First-principles data

At the r2SCAN+U level, K₂CoSi₄O₁₀ (space group No. 2) shows a theoretical direct gap Eg^dir of 3.72 eV. According to r2SCAN+rVV10, K₂CdPo₂ (space group No. 72) has a theoretical direct gap Eg^dir of 1.56 eV and a theoretical band-gap energy (incl. SOC) of 0.90 eV. At the DFT (r2SCAN) level, γ-triphosphorus pentanitride shows a hole effective mass along [010] of 0.42 m0, an a-axis hole effective mass of 3.8 m0 and an effective mass of holes in the c direction of 5.0 m0. At the r2SCAN+rVV10 shifted to the HSE06 gap level, Pb2PdCl6 (space group P21/c) shows a long-wavelength index of refraction of 2.17, a clamped-ion dielectric permittivity ε(∞) of 4.72, a refractive index n (λ = 589 nm) of 2.29, a long-wavelength refractive-index anisotropy of 0.061, an optical anisotropy Δn (589 nm) of 0.108 and an Abbe coefficient of 9.4. According to DFT (r2SCAN), K3Ra2AmO6 (space group C2/m) has a DOS effective mass md* of the conduction band of 6.0 m0, an effective conduction band density of states (300 K) of 3.7e+20 cm^-3, a ΔE to next CB (same spin) of 0.04 eV, a spin splitting between the conduction band edges of 1.44 eV, an effective mass of holes of 6.8 m0 and a density-of-states mass md* for holes of 7.2 m0. At the DFT (r2SCAN) level, ScFe₄B₄ (scandium iron boride) (space group No. 11) shows an average net Bader charge per Sc atom of 1.65 e, an average net Bader charge per Fe atom of 0.22 e and an average net Bader charge per B atom of -0.64 e. According to DFT (r2SCAN), HfCoSn (space group P-62m) has a net spin moment of 0.00 μ_B/atom. According to r2SCAN+rVV10, CsRb2TaPo4 (space group I-42m) has a hole effective mass in the ab plane of 0.86 m0 and an effective mass of holes in the c direction of 0.84 m0.